We ran DD-PBE0 on HSE06 geometries on P on C's site next to a vacancy of C in 4H-SiC in P63mc (4H polytype, charge 0, spin 1/2, on the hexagonal site of C and the quasi-cubic site of C, about Cs symmetry, nucleus: C with 4 Si at 1.87 to 1.95 Å, 3.58 Å from the atom with the most spin, mean of 2 alike) (remark: this charge is never the stable one) and found that its A_iso(¹³C) is 21.9 MHz, its anisotropic ¹³C HFC A_aniso (A∥ = A_iso + 2A_aniso) is 3.20 MHz and its Voronoi spin population of the atom is 0.032 electrons.

We ran PBEsol on HSE06 geometries on C on O's site next to C on Si's site in alpha-quartz SiO2 in P3221 (charge -1, spin 1/2, about C1 symmetry, nucleus: C with 1 C at 1.50 Å and 2 Si at 1.85 to 2.08 Å, part of the defect and with the most spin) (remark: this charge is never the stable one) and found that its A_iso(¹³C) is 78.9 MHz, its anisotropic ¹³C HFC A_aniso (A∥ = A_iso + 2A_aniso) is 68.1 MHz and its Voronoi spin population of the atom is 0.780 electrons.

We ran DD-PBE0 on HSE06 geometries on Cu on C's site in C in Fd-3m (charge -2, spin 1/2, about Cs symmetry, nucleus: C with 4 C at 1.53 to 1.55 Å, 3.96 Å from the atom with the most spin, mean of 2 alike) and found that its A_iso(¹³C) is 24.4 MHz, its anisotropic ¹³C HFC A_aniso (A∥ = A_iso + 2A_aniso) is 2.81 MHz and its Voronoi spin population of the atom is 0.022 electrons.

When the C–C complex (C_Si–C_N) in beta-Si₃N₄ (charge 0, spin 1/2, on the N site with 3 Si at a mean 1.73 Å, about Cs symmetry, nucleus: C with 1 C at 1.55 Å and 2 Si at 1.86 Å, part of the defect and with the most spin) is calculated with hybrid DFT (HSE06), the A_iso(¹³C) is 86.2 MHz, the anisotropic ¹³C HFC A_aniso (A∥ = A_iso + 2A_aniso) is 70.3 MHz, the Voronoi spin population of the atom is 0.752 electrons, the s-orbital spin population in the atom's PAW sphere is 0.026 electrons and the p-orbital spin population in the atom's PAW sphere is 0.392 electrons.